DFT results

Q: What does r2SCAN give for FeCo2Pb [Fm-3m]?
A: The E$_{form}$ is 0.27 eV per atom.

Task: estimate the r2SCAN+D3(BJ) result for AcAgOSe [P4/nmm].
Answer: E$_{form}$ -2.24 eV per atom

Q: What does AM05 give for VTa3Nb2C6 [P3m1]?
A: The E$_{form}$ is -0.60 eV per atom.

Q: What does r2SCAN give for ZnAl$_{2}$SnAs$_{4}$ [I$\bar{4}$2m]?
A: The calculated minimum direct band gap is 1.264 eV.

Task: estimate the r2SCAN result for LiTiRhPb [F$\bar{4}$3m].
Answer: E$_{form}$ -0.49 eV per atom

Task: estimate the HSE06 result for La$_{5}$YSnSiC$_{2}$ [Immm].
Answer: shear sound speed (polycrystalline) 2.881 km/s and Debye temperature from elastic wave velocities 316.9 K

Q: What does HSE06 give for B-type Sc$_{2}$O$_{3}$ (+1.5% uniaxial strain parallel to [001])?
A: The calculated energy gap is 5.20 eV.
As measured, unstrained Sc2O3 (Ia-3) has a band gap of 6.0 eV (approximate).

Task: estimate the SevenNet-0+D3(BJ) (machine-learned potential) result for CS$_{14}$ [R$\bar{3}$m] (at 6 GPa) (remark: without LO-TO splitting).
Answer: highest Γ-point phonon frequency 1365 cm^-1

Q: What does rVV10 give for Ti$_{2}$ZrS$_{5}$Se [P3m1]?
A: The E$_{form}$ is -1.45 eV per atom.

Q: What does r2SCAN0 give for MgGa$_{2}$SiN$_{4}$ [I$\bar{4}$2m] (under biaxial strain of +1.5% in the (001) plane)?
A: The calculated energy gap is 5.08 eV.

Task: estimate the PBEsol result for Zr$_{2}$MoAu [Fm$\bar{3}$m] (under biaxial strain of +3% in the (001) plane).
Answer: near-Fermi-level density of states (DOS, window half-width ≈ 0.2 eV) 0.825 states/eV per atom, avg. Fermi velocity v$_{F}$ 3.811 10⁵ m/s, E$_{strain}$ 18.43 meV atom⁻¹ and average of the two in-plane principal stresses (tension taken as positive) 5.416 GPa

Task: estimate the r2SCAN result for CaAg$_{2}$S$_{2}$ [P$\bar{3}$m1] (remark: doubtful).
Answer: mean clamped-ion dielectric constant 6.456 and static refractive index n(0) averaged over directions 2.541

Q: What does PBEsol give for La$_{4}$Sc [R$\bar{3}$m] (at 1.5 GPa)?
A: The near-Fermi-level density of states (DOS, window half-width ≈ 0.2 eV) is 1.654 states/eV per atom.

Q: What does PET-OMAD-S (machine-learned potential) give for TaZrWMo [F$\bar{4}$3m]?
A: The bulk modulus K is 182 GPa.

Task: estimate the PBEsol result for Mg2SnSiN4 [I-42m] (-4.5% uniaxial strain along [100]).
Answer: E$_{strain}$ 6.923 meV atom⁻¹ and applied uniaxial stress (σ > 0 for tension) -3.696 GPa

Q: What does PET-OMat-S (machine-learned potential) give for GaAlBiSb [Cc] (+1.5% shear strain between [001] and [010]) (remark: without LO-TO splitting)?
A: The highest Γ-point phonon frequency is 295 cm^-1.

Task: estimate the rev-vdW-DF2 result for La$_{4}$N$_{2}$S$_{3}$ [C2/c] (remark: doubtful: it includes the strain energy of another functional's geometry).
Answer: E$_{form}$ -2.10 eV per atom

Task: estimate the vdW-DF-C09 result for MgSrAu2Zn2 [P-3m1].
Answer: near-Fermi-level density of states (DOS, window half-width ≈ 0.2 eV) 0.378 states/eV per atom

Q: What does SCAN give for CaYbCo$_{4}$Ge$_{4}$ [Cmmm]?
A: The near-Fermi-level density of states (DOS, window half-width ≈ 0.4 eV) is 0.427 states/eV per atom.

Q: What does r2SCAN give for Be$_{2}$ZnSe$_{3}$ [Cc] (under biaxial strain of +2.4% in the (001) plane)?
A: The calculated minimum direct band gap is 3.224 eV.

Q: What does PET-MAD-S 1.6 (machine-learned potential) give for Ti$_{2}$WC$_{2}$Si [P$\bar{6}$m2]?
A: The E$_{form}$ is -0.71 eV per atom.

Q: What does N12 give for Y2PtCu [P4/mmm]?
A: The E$_{form}$ is -0.65 eV per atom.

Q: What does r2SCAN give for Rb$_{2}$ScInI$_{4}$Br$_{2}$ [P$\bar{1}$]?
A: The E$_{form}$ is -1.64 eV per atom.

Task: estimate the HSE06 result for BaIrSnO6 [P312] (on the lattice of BaIrGeO6).
Answer: magnetization M 0.33 Bohr magnetons per atom